Computed values

Task: estimate the optB88-vdW//rev-vdW-DF2 result for SiHCl3 adsorbed on Si-terminated C54-TiSi2(111) precovered with 8.8 CH3 per nm² (1.36 nm² cell) (remark: the same calculation in rev-vdW-DF2 missed its lab check on clean surfaces; the surface itself rearranges; a pose with a barely broken bond is lower; an adsorbed state may be short-lived; may include a further rebuilding of the surface).
Answer: change in E_ads with respect to the pristine surface (positive = less strongly bound) -0.03 eV

Q: What does r2SCAN+rVV10//rev-vdW-DF2 give for atomic O adsorbed on Mo(110) precovered with 1.1 PhMe per nm² (1.75 nm² of surface per periodic cell) (remark: the same calculation in rev-vdW-DF2 missed its lab check on clean surfaces; the clean surface's cell may differ in width)?
A: The change in E_ads with respect to the pristine surface (positive = less strongly bound) is -0.01 eV.

Task: estimate the r2SCAN+rVV10//rev-vdW-DF2 result for N₂H₄ adsorbate on Rh(211) predosed with 1.7 hfac per square nanometre (1.78 nm² cell, hfac: hexafluoroacetylacetonate) (remark: the same calculation in rev-vdW-DF2 missed its lab check on clean surfaces; the layer rearranges into a higher form than its reference, and a lower one may exist; the layer has a lower arrangement that the search missed; the search may have missed a lower arrangement of the layer; the slab's lower magnetic state isn't used; the clean surface's cell may differ in width).
Answer: change in E_ads with respect to the pristine surface (positive = less strongly bound) -0.67 eV

Task: estimate the RPBE//rev-vdW-DF2 result for SiH3SiHSiH3 adsorbed on Ni/Si-terminated NiSi(111) precovered with 1.9 (EtCp) per nm² (1.54 nm² cell) (remark: the same calculation in rev-vdW-DF2 missed its lab check on clean surfaces; the clean surface's cell may differ in width).
Answer: change in E_ads with respect to the pristine surface (positive = less strongly bound) 0.16 eV

Q: What does r2SCAN+rVV10//rev-vdW-DF2 give for H₂O adsorbate on Ir(211) predosed with 1.6 hfac per square nanometre (1.82 nm² cell, hfac: hexafluoroacetylacetonate) (remark: the same calculation in rev-vdW-DF2 missed its lab check on clean surfaces; the clean surface's cell may differ in width)?
A: The change in E_ads with respect to the pristine surface (positive = less strongly bound) is -0.42 eV.

Q: What does optB88-vdW//rev-vdW-DF2 give for Si₃H₈ on CoSi₂(111) with Si termination and an Co precoverage of 5.4 per nm² (1.12 nm² of surface per periodic cell) (remark: the same calculation in rev-vdW-DF2 missed its lab check on clean surfaces; a pose with a barely broken bond is lower; an adsorbed state may be short-lived; it may split as it lands; it binds differently on the clean surface)?
A: The change in E_ads with respect to the pristine surface (positive = less strongly bound) is -2.27 eV.

Task: estimate the optB88-vdW//rev-vdW-DF2 result for Mo(N(CH3)2)4 adsorbed on Si-terminated tetragonal MoSi2(112) precovered with 4.8 CH3 per nm² (1.65 nm² of surface per periodic cell) (remark: the same calculation in rev-vdW-DF2 missed its lab check on clean surfaces; an adsorbed state may be short-lived; it binds differently on the clean surface).
Answer: change in E_ads with respect to the pristine surface (positive = less strongly bound) 2.18 eV

Q: What does r2SCAN+rVV10//rev-vdW-DF2 give for NbBr₅ on NbSi₂(101̄2) with Si termination and an Cl precoverage of 7.8 per nm² (1.53 nm² of surface per periodic cell) (remark: the same calculation in rev-vdW-DF2 missed its lab check on clean surfaces; the surface itself rearranges; an adsorbed state may be short-lived; it may split as it lands; the layer has a lower arrangement that the search missed; it binds differently on the clean surface)?
A: The change in E_ads with respect to the pristine surface (positive = less strongly bound) is 2.43 eV.

Task: estimate the optB88-vdW//rev-vdW-DF2 result for CH₃ adsorption on Al-terminated θ-phase CuAl₂(001) bearing 2.2 preadsorbed 1-dimethylamino-2-propoxide ligands per nm² (1.83 nm² cell, dmap: 1-dimethylamino-2-propoxide) (remark: the same calculation in rev-vdW-DF2 missed its lab check on clean surfaces; the surface itself rearranges; the clean surface's cell may differ in width).
Answer: change in E_ads with respect to the pristine surface (positive = less strongly bound) 0.05 eV

Task: estimate the r2SCAN+rVV10//rev-vdW-DF2 result for RhCl(CO)2 adsorbed on Si-terminated MnP-type RhSi(011) (axes b < a < c) precovered with 3.8 N(CH3)2 per nm² (1.58 nm² of surface per periodic cell) (remark: the same calculation in rev-vdW-DF2 missed its lab check on clean surfaces; it may split as it lands).
Answer: change in E_ads with respect to the pristine surface (positive = less strongly bound) 0.10 eV

Task: estimate the r2SCAN+rVV10//rev-vdW-DF2 result for CH₃ adsorbed on the (101̄5) surface of Ru precovered with 2.4 Me-amd per nm² (1.69 nm² cell, Me-amd: N,N'-dimethylacetamidinate) (remark: the same calculation in rev-vdW-DF2 missed its lab check on clean surfaces; the clean surface's cell may differ in width).
Answer: change in E_ads with respect to the pristine surface (positive = less strongly bound) 0.59 eV

Task: estimate the RPBE//rev-vdW-DF2 result for AlCl3 adsorbed on Al/Ni-terminated NiAl(110) precovered with 1.2 iPr-dad per nm² (1.64 nm² cell, iPr-dad: 1,4-diisopropyl-1,4-diazabutadiene) (remark: the same calculation in rev-vdW-DF2 missed its lab check on clean surfaces; the clean surface's cell may differ in width).
Answer: change in E_ads with respect to the pristine surface (positive = less strongly bound) 0.17 eV

Q: What does r2SCAN+rVV10//rev-vdW-DF2 give for MoCl₅ on Mo₃Si(110) with Si termination and an H precoverage of 14.8 per nm² (1.35 nm² of surface per periodic cell) (remark: the same calculation in rev-vdW-DF2 missed its lab check on clean surfaces; the layer rearranges into a higher form than its reference, and a lower one may exist; it may split as it lands)?
A: The change in E_ads with respect to the pristine surface (positive = less strongly bound) is 0.30 eV.

Q: What does rev-vdW-DF2 give for Co(CO)₄(ads) on (Al,Co)-terminated CoAl(110) with preadsorbed Al (14.3 nm⁻²) (0.91 nm² of surface per periodic cell) (remark: this method missed its lab check on clean surfaces; an adsorbed state may be short-lived; it may split as it lands; the clean surface was searched harder than the layer)?
A: The change in E_ads with respect to the pristine surface (positive = less strongly bound) is 1.40 eV.

Q: What does optB88-vdW//rev-vdW-DF2 give for Ru/Si-terminated CsCl-type RuSi(110) precovered with 14.4 Si per nm², with SiH₃N(CH₃)₂ adsorbed (0.97 nm² of surface per periodic cell) (remark: the same calculation in rev-vdW-DF2 missed its lab check on clean surfaces; it may split as it lands; it binds differently on the clean surface)?
A: The change in E_ads with respect to the pristine surface (positive = less strongly bound) is 1.20 eV.

Q: What does RPBE//rev-vdW-DF2 give for HF on TaSi₂(101̄2) with Si termination and an F precoverage of 19.6 per nm² (1.53 nm² of surface per periodic cell) (remark: the same calculation in rev-vdW-DF2 missed its lab check on clean surfaces; the surface itself rearranges; the layer rearranges into a lower form than its reference; the layer has a lower arrangement that the search missed; may include a further rebuilding of the surface; it binds differently on the clean surface)?
A: The change in E_ads with respect to the pristine surface (positive = less strongly bound) is 0.00 eV.